First-principles data

Q: What does rev-vdW-DF2 give for atomic carbon adsorbed on ruthenium (10-15) with oxygen preadsorbed at 14.8 atoms/nm² (1.35 nm² cell) (remark: the surface itself rearranges; the layer rearranges into a higher form than its reference, and a lower one may exist; the search may have missed a lower arrangement of the layer)?
A: The nearest surface Ru distance from adsorbate C is 2.03 Å.